Calculated properties

Calculations on the reaction Si3H8* → SiH3SiH2* + SiH3* on Si-terminated CoSi2(111) precovered with 1.3 iPr-amd per nm² (1.49 nm² cell, iPr-amd: N,N'-diisopropylacetamidinate) with RPBE//rev-vdW-DF2 (remark: a lower path, on which other bonds change too, may exist; only an estimate, as no saddle converged) yield a reverse activation barrier from the separately adsorbed products of 1.48 eV and an energy of the transition state relative to the gas-phase reactant of 1.87 eV.

Calculations on the splitting of surface-bound CoH(PF<sub>3</sub>)<sub>4</sub> into surface-bound Co(PF<sub>3</sub>)<sub>4</sub> and H on the Co/Si-terminated (100) face of CoSi already carrying 5.1 adsorbed phosphorus atoms per square nanometer (periodic surface cell of 1.56 square nanometres) with r²SCAN+rVV10//rev-vdW-DF2 (remark: the same calculation in rev-vdW-DF2 missed its lab check on clean surfaces' barriers; the slab's lower magnetic state isn't used; it binds differently on the clean surface; the clean surface's cell may differ in width; the clean surface's value is doubtful) yield an energy of the transition state less that on the clean surface, both relative to the gas of 0.98 eV.

With RPBE + transition-state theory with a kT/h prefactor, we obtain for an In dangling bond (backed by two P and one O) near the interface of Al2O3 on In-terminated InP(001) (0.5 Å into the InP from interface 1, the upper cation-terminated (001) face of InP against Al2O3, total charge 0, reaction: In• + HCl → In-Cl + H) (remark: one path at one site in one model; the released atom ends up bonded, not free; a higher saddle may be missing; not checked against measurements) a log10 of the zero-point-corrected forward rate per second (at 125 °C) of 7.7 and a log10 of the zero-point-corrected forward rate per second (at 400 °C) of 10.1.

With DD-RSH-CAM, we obtain for Zn on Y's site in YAG (Y3Al5O12) [Ia-3d] (remark: a lower state may be missing; a further charge may be stable; this method missed its lab check) a highest stable charge of 2 e.

Calculations on antipolar orthorhombic (Pbca) HfO2 with La on 3.12% of the cation sites and P on 3.12% of the cation sites (stress-free, one quasi-random Hf30LaPO64 cell) with HSE06 on r²SCAN+rVV10 geometries (remark: not checked against measurements) yield an energy relative to the polar Pca21 phase of 8.2 meV per formula unit.

With DFT (PBEsol), we obtain for GB diffusion of Co in bcc Nb (along the Σ5(310)[001] STGB) (remark: the same calculation in r2SCAN missed its lab check) a migration barrier of the pair of substitutional Co and a vacancy on Nb sites (along [001]) of 1.70 eV and a migration barrier of the pair of substitutional Co and a vacancy on Nb sites (along [1-30]) of 1.70 eV.

Calculations on a pair made of carbon at the oxygen position and silicon at the hafnium position in ordered Hf<sub>0.5</sub>Zr<sub>0.5</sub>O<sub>2</sub> [Pc] (polar orthorhombic phase, Hf and Zr in alternate (001) planes, charge +1, spin 1/2, on the O site with 2 Hf and 1 Zr at a mean 2.11 Å, about C1 symmetry, nucleus: O with 1 C at 1.44 Å, 1 Hf at 2.13 Å and 2 Zr at 2.26 to 2.87 Å, 1.44 Å from the atom with the most spin) with HSE06 hybrid DFT yield a net p spin on the atom (in its PAW sphere) of 0.049 electrons.

Calculations on niobium at the boron position in Al<sub>7</sub>BN<sub>8</sub> [Cm] (alloy with an ordered atomic arrangement) with DD-RSH-CAM (remark: a charge may not be stable; the carriers may be the host's own) yield a lowest stable charge of -3 e.

Calculations on substitutional tungsten in cubic diamond (carbon) (charge 0, spin 1, about Td symmetry, nucleus: C with 4 C at 1.54 to 1.56 Å, 2.96 Å from the atom with the most spin, mean of 12 alike) with r²SCAN on HSE06 geometries yield a net spin on the atom (in its Voronoi cell) of 0.003 electrons.

With r²SCAN ΔSCF on r²SCAN+rVV10 geometries, we obtain for a Si atom (in SiH; bonded to H, and to 3 Rh of the surface) of reacted SiH2 (split into SiH (on Rh) and H (on Rh)) on bare Rh(111) (coverage 1.01 per nm²) (remark: not checked against measurements; other products may be lower) a core-level Si 2p3/2 binding-energy shift (relative to Si bonded to 2 H in gaseous SiH2, after adding the adsorbate-free surface's work function) of -4.14 eV, an initial-state part of the Si 2p3/2 shift (relative to Si bonded to 2 H in gaseous SiH2, after adding the adsorbate-free surface's work function) of 0.34 eV and a final-state (screening) part of the Si 2p3/2 shift (relative to Si bonded to 2 H in gaseous SiH2, after adding the adsorbate-free surface's work function) of -4.48 eV.

With r²SCAN+rVV10, we obtain for the band of the bend of OH bonded to Si (the higher in wavenumber of 2 such; one mode per cell) at the reacting site after the step O-H* + SiMe3(OEt) → O-SiMe2(OEt)* + CH4 on amorphous SiO<sub>2</sub> surface model (OH coverage = 4.1 nm⁻²) (slab model with a cell area of 1.5 nm²) (remark: such values missed their lab check in r2SCAN+rVV10; one small patch, and a learned potential made the glass; the product may have lower forms) a harmonic wavenumber of 1210 cm-1 and a harmonic wavenumber with D in place of H of 885 cm-1.

Calculations on an O atom (bonded to 3 In and 1 Ga; 3.37 Å from the defect) at interstitial H (charge -1; as a hydroxyl; nearest metals In at 2.6 Å, In at 2.6 Å, Ga at 2.7 Å, In at 2.7 Å and Ga at 3.0 Å) in amorphous oxide with a metal composition of In:Ga:Zn = 3:2:1 with r2SCAN meta-GGA (remark: not checked against measurements; a learned potential made the glass; it may ionize in a larger cell; metals trap two of the electrons, and in HSE06 such forms are almost never as stable as charge +1; without the cell's charged background, about 0.2 eV higher per unit of positive charge; with the core hole its sign may differ) yield an initial-state O 1s binding-energy shift (relative to its element's mean in the defect-free film) of -0.14 eV and an initial-state O 1s binding-energy shift (relative to the same atom without the defect) of 0.10 eV.